Computed values

Compound  Symmetry  System  Method  Remark  Average electron effective mass [m_0]
Al4HfO10Zr  Amm2  -  mBJ  -  4.55
Al2AsP  R3m  -  TPSS  -  0.32
Al2As3Ga  Cmc21  -  r2SCAN+rVV10  -  0.30
Al4MgSe8Zn  F-43m  -  PBEsol  -  0.19
S3Sr4Te  Pm-3m  -  PBEsol  -  0.37
In2SeTe3Zn  Cm  -  PBEsol  doubtful  0.08
S3SeW2  Cm  nanosheet, 1 layer  PBEsol  -  0.39
ZrSSe  P3m1  sheet, 5 layers  PBE+D3(BJ)  -  0.44
SSe3W2  C2/m  -  r2SCAN+D3(BJ)  doubtful  0.51
BiSbSe2Te  C2/m  nanosheet, 2 layers  PBEsol+D3  -  0.10
Al4GaIn3O12  R3  -  PBEsol  -  0.30
BaMoO8PbW  I-4  -  SCAN  -  1.96
Ba2O8TeW  I-4  -  TPSS  -  0.98
6R-PbI2  R-3m  sheet, 2 layers  revPBE+D3(BJ)  -  0.27
Au2GeSc2Sn  P-4m2  -  r²SCAN  doubtful: the gap is so narrow that the bands may be inverted  0.57
GaS  P-6m2  -  r2SCAN+rVV10  -  0.49
AlO6ScY2  R3  -  PBEsol  -  1.09
GaAlSbAs  I212121  -  PBEsol  doubtful  0.12
GeO8Si2Sn  Immm  -  PBE  -  0.27
BaNb2O12Sc2Sr3  P4mm  -  LDA  doubtful  0.41
Sn2AsBr  Pmn21  -  LDA  doubtful: the gap is so narrow that the bands may be inverted  0.21
GeSb2Se4  R3m  -  AM05  doubtful: the gap is so narrow that the bands may be inverted  0.15
Ca2HfS6Zr  Pmc21  -  PBEsol  -  0.48
MoW3Se6Te2  -  sheet  GLLB-SC  -  0.40
Al4MgO8Zn  F-43m  -  LDA  -  0.35
BaCaCl2F2  Imma  -  WC  -  0.52
MoS5SeW2  Cm  nanosheet, 1 layer  LDA  -  0.39
O8SiSn2Ti  P3m1  -  WC  -  0.73
KLaZrTiO6  I-4  -  r²SCAN  doubtful  1.63
BaCa4F12Sr  C2/m  -  PBE  -  0.53
Cd8S7SeTe4Zn4  P1  -  PBEsol  -  0.10
Al2O5Zr  Cmcm  -  PBEsol  -  1.46